C14 TaCr2, (11-20)-plane biaxial strain: +1.2% by PET-OMAD-S (machine-learned potential) → energy relative to the unstrained cell 2.125 meV/atom, mean in-plane stress, positive in tension 2.140 GPa
Ga3AlAs4 (Pm), +2% biaxial strain in the (001) plane, other dimensions held by GFN1-xTB (tight binding) → energy relative to the unstrained cell 7.257 meV/atom, mean in-plane stress, positive in tension 2.400 GPa